Calculated properties

Crystal & Space group & Theory & Remark & Enthalpy of formation [eV/atom] \\
\hline
CoIr2Ge4 & C2/m & optPBE-vdW & doubtful: it includes the strain energy of another functional's geometry & -0.18 \\
Pt6In8Si & R-3 & PET-MAD-S 1.6 (machine-learned potential) & - & -0.58 \\
Co2In & P63/mmc & PET-OMat-S (machine-learned potential) & - & 0.30 \\
YGeNO2 & Imma & DFT-HSE06 & doubtful: it includes the strain energy of another functional's geometry & -1.91 \\
tetragonal YTi$_{2}$Ir$_{2}$ & I4/mmm & DFT-r2SCAN & - & -0.92 \\
trigonal Sr$_{3}$ZrFeRuO$_{9}$ & P3m1 & mBEEF & doubtful: it includes the strain energy of another functional's geometry & -2.61 \\
monoclinic PbSn$_{4}$ZnSe$_{6}$ & P2/m & DFT-r2SCAN & - & -0.44 \\
tetragonal In$_{2}$Cu$_{2}$Sn$_{3}$ & I4/mmm & DFT-HSE06 & doubtful: it includes the strain energy of another functional's geometry & 0.13 \\
tetragonal HfZnGa$_{2}$ & P4/mmm & MACE-MPA-0 (machine-learned potential) & - & -0.40 \\
tetragonal MnFe$_{8}$Co$_{3}$Pd$_{4}$ & P4mm & MACE-MPA-0 (machine-learned potential) & - & 0.01 \\
monoclinic TiCr$_{2}$MnO$_{8}$ & Cm & N12 & doubtful: it includes the strain energy of another functional's geometry & -1.99 \\
tetragonal Ba$_{3}$GeSe$_{4}$ & P4/mmm & DFT-r2SCAN & - & -1.70 \\